{"formula": "a-InGaZnO4 model prepared by cooling at 270 K/ps", "case": "O atom (bonded to 2 In and 1 Ga; 3.51 Å from the defect) at an O vacancy (charge 0; the missing O was bonded to 2 In and 2 Zn; nearest metals Zn at 1.7 Å, In at 1.9 Å, In at 2.1 Å, Zn at 2.6 Å and Zn at 3.2 Å)", "xc": "HSE06 on r2SCAN geometries", "remark": "such values missed their lab check; a learned potential made the glass", "quadrupole coupling C_Q of ¹⁷O [MHz]": 5.33}